Computed values

Calculations on a (110)-oriented surface of L12 Ni3Ge (Pm-3m) (top layer a half-occupied layer of Ni, then NiGe) with r2SCAN meta-GGA yield a surface energy of 2.18 J/m².
Calculations on a (0001)-oriented surface of FePtSbO6 (P-31c) (top layer a half-occupied layer of Fe, then 3 O) with r2SCAN+U yield a surface energy of 0.84 J/m².
Calculations on the (110) surface of IrF5 (C2/c) (ending in F over F and F) with r2SCAN+rVV10 yield a surface energy of 0.16 J/m².
Calculations on a (11-20)-oriented surface of La3AuSiS7 (P6_3) (top layer a half-occupied layer of Au2Si2S2, then S) with r2SCAN meta-GGA yield a surface energy of 0.83 J/m².
With r2SCAN meta-GGA, we obtain for a (10-11)-oriented surface of Mg2AuAl (P6_3/mmc) (top layer Mg, then MgAl) a surface energy of 1.03 J/m².
Calculations on the (10-12) surface of Sc2MgZn3 (P-3m1) (ending in Sc2MgZn3 over Sc2MgZn3) with r2SCAN meta-GGA yield a surface energy of 1.33 J/m².
Calculations on a (0001)-oriented surface of Tl2SnAs2S6 (P-3) (top layer Tl, then 3 S) with r2SCAN+rVV10 yield a surface energy of 0.20 J/m².
Calculations on a (10-1)-oriented surface of SrV(BO3)2 (P-1) (top layer O, then a half-occupied layer of Sr and B) with r2SCAN+U yield a surface energy of 0.76 J/m².
With r2SCAN meta-GGA, we obtain for a (100)-oriented surface of CoV2S4 (C2/m) (top layer a half-occupied layer of Co, then S) a surface energy of 0.75 J/m².
With r2SCAN meta-GGA, we obtain for a (0001)-oriented surface of Ba3Rh(CN)3 (P6_3/m) (top layer Ba3Rh(CN)3, then Ba3Rh(CN)3) a surface energy of 0.59 J/m².
With r2SCAN meta-GGA, we obtain for a (100)-oriented surface of B19 MoRh (top layer MoRh, then MoRh) a surface energy of 2.49 J/m².
With r2SCAN meta-GGA, we obtain for the (111) surface of Au2PdIn (P4/mmm) (ending in Au2PdIn over Au2PdIn) a surface energy of 0.84 J/m².
Calculations on the (110) surface of MgMnSi2O6 (C2/c) (ending in O over Mn) with r2SCAN+U yield a surface energy of 0.88 J/m².
Calculations on the (100) surface of double perovskite Ba2MgWO6 (Fm-3m) (ending in half a plane of Ba over O) with r2SCAN meta-GGA yield a surface energy of 1.29 J/m².
With r2SCAN meta-GGA, we obtain for a (010)-oriented surface of Hf3Ga2Sb (Pbcm) (top layer Hf, then Sb) a surface energy of 1.77 J/m².
Calculations on a (021)-oriented surface of CaPdPt2O6 (Cmmm) (top layer 2 O, then O) with r2SCAN meta-GGA yield a surface energy of 1.25 J/m².